First-principles data

[RPBE//r2SCAN+rVV10] H:Si(100)-2×1 with both atoms of every dimer singly terminated, reaction Si-H* + Ta(NMe2)5 → Si-NMe2* + TaH(NMe2)4 (ligand's swap with surface hydrogen), 1.18 nm² supercell (remark: not checked against measurements): reactant adsorption energy (negative if bound) = 0.62 eV, reaction energy after byproduct desorption, relative to the separated reactants = 0.06 eV, reaction energy from isolated reactants to adsorbed products (before desorption) = 2.39 eV, gaseous product desorption energy = -2.33 eV